Calculated properties

PBEsol predicts that Cs$_2$SiH$_6$ in Fm-3m, no. 225 has a bulk modulus of 19 GPa.
r2SCAN+rVV10 gives PtPdS4 in P21/c a density of 6.077 g/cm³, a mean distance to the nearest neighbour of 2.176 Å, a lattice constant a of 5.454 Å, a lattice constant b of 5.539 Å, a lattice constant c of 7.776 Å and a β of the conventional cell of 91.46 °.
DSH gives B4PAsSb2 in R3m a computed band gap of 1.08 eV.
r2SCAN gives Mo2IrRh in P4/mmm (+2.4% biaxial strain in the (001) plane, other dimensions held) a mean distance to the nearest neighbour of 2.779 Å, a shortest distance from Mo to its first shell of neighbours of 2.779 Å and a longest distance from Mo to its first shell of neighbours of 2.807 Å.
B3LYP predicts that LiYPtSi in F-43m, no. 216 has a computed smallest direct gap of 2.259 eV.
rVV10 predicts that Ti$_3$S$_2$Se$_4$ in P3m1, no. 156 (+1% biaxial strain in the (0001) plane, other dimensions held) has a lowest optical phonon at the zone centre (negative if imaginary) of 23.61 cm⁻¹.
OFR2 gives CsKH2Cl4 in I422 a volume of 26.0 Å³/atom.
HSE06 gives MgNbPd$_6$ in P4/mmm, no. 123 (remark: without LO-TO splitting) a highest zone-center phonon of 244 cm-1.
PBEsol gives ZrIrAuZn in I-4m2, no. 119 a volume of 16.1 Å³/atom.
HSE06 predicts that TiCr$_2$SiC$_4$ in P3m1, no. 156 has a density of states within about 0.2 eV of the Fermi level of 0.140 states/eV per atom.
PBEsol predicts that Ti2MoAl in Fm-3m has a density of states within about 0.2 eV of the Fermi level of 0.710 states/eV per atom, a mean Fermi velocity of 3.169 10⁵ m/s, a shear modulus (Hill average) of 45.71 GPa, a Young's modulus (Hill average) of 125.2 GPa, an elastic constant C11 of 214.5 GPa and an elastic constant C12 of 132.8 GPa.
r2SCAN predicts that FrAu$_2$CuSe$_2$ in C2/m, no. 12 (+1% uniaxial strain along [010]) has a lattice constant a of 9.157 Å, a lattice constant b of 6.623 Å, a lattice constant c of 6.462 Å, a density of 7.154 g/cm³, a mean distance to the nearest neighbour of 2.584 Å and a shortest distance from Fr to its first shell of neighbours of 3.719 Å.